Calculated properties

Calculations on Co(0001) with 0.25 ML of adsorbed N with RPBE (remark: the added element's arrangement is assumed) yield an εd − EF of surface-layer Co of -1.47 eV.

With PBEsol, we obtain for W(110) with 1/4 ML of substitutional Co in the topmost layer (remark: the added element's arrangement is assumed) an εd − EF of surface-layer Co of -1.20 eV and an εd − EF of surface-layer W of -0.06 eV.